Simulation summary

hexagonal Ta2WN3 in P-62m, #189 | GGA-PBEsol | (ρλ)_ab 14.90 10⁻¹⁶ Ω m² | ρλ along the c-axis 8.362 10⁻¹⁶ Ω m² | VRH Poisson's ratio 0.314 | longitudinal wave velocity of the polycrystalline aggregate 5.997 km/s | polycrystalline transverse sound velocity 3.122 km/s | ΘD (elastic) 466.8 K
MoVN2 in P-6m2, on the lattice of NbVN2 | GGA-PBEsol | (ρλ)_ab 8.440 10⁻¹⁶ Ω m² | ρλ along the c-axis 113.7 10⁻¹⁶ Ω m²
rhombohedral dibarium nitride in R-3m, #166, at a pressure of 1 GPa | r2SCAN meta-GGA | (ρλ)_ab 25.34 10⁻¹⁶ Ω m² | ρλ along the c-axis 131.3 10⁻¹⁶ Ω m²
rock-salt ZrN in Fm-3m, -2% biaxial strain in the (001) plane | GGA-PBEsol | (ρλ)_ab 6.305 10⁻¹⁶ Ω m² | ρλ along the c-axis 6.652 10⁻¹⁶ Ω m² | E_strained − E_unstrained 20.47 meV atom⁻¹ | average in-plane normal stress (+ tensile, − compressive) -14.85 GPa
Mo in Im-3m, +0.8% biaxial strain in the (001) plane | r2SCAN meta-GGA | (ρλ)_ab 6.351 10⁻¹⁶ Ω m² | ρλ along the c-axis 6.330 10⁻¹⁶ Ω m² | E_strained − E_unstrained 3.409 meV atom⁻¹ | average in-plane normal stress (+ tensile, − compressive) 4.213 GPa
tetragonal RuIrCuAg in P4mm, #99 | r2SCAN meta-GGA | (ρλ)_ab 8.349 10⁻¹⁶ Ω m² | ρλ along the c-axis 19.04 10⁻¹⁶ Ω m² | VRH Poisson's ratio 0.289 | longitudinal wave velocity of the polycrystalline aggregate 4.928 km/s | polycrystalline transverse sound velocity 2.685 km/s | ΘD (elastic) 368.5 K
HfTiCN in P4/mmm, on the lattice of HfZrCN | GGA-PBEsol | (ρλ)_ab 11.60 10⁻¹⁶ Ω m² | ρλ along the c-axis 10.04 10⁻¹⁶ Ω m²
Lu in P63/mmc | GGA-PBEsol | (ρλ)_ab 13.49 10⁻¹⁶ Ω m² | ρλ along the c-axis 5.811 10⁻¹⁶ Ω m² | VRH Poisson's ratio 0.211 | longitudinal wave velocity of the polycrystalline aggregate 3.048 km/s | polycrystalline transverse sound velocity 1.845 km/s | ΘD (elastic) 201.1 K [expt.: Poisson's ratio = 0.261 (hcp), longitudinal speed of sound = 2.765 km/s (293 K), transverse speed of sound = 1.574 km/s (293 K), Debye temperature = 159 K (293 K, calorimetric)]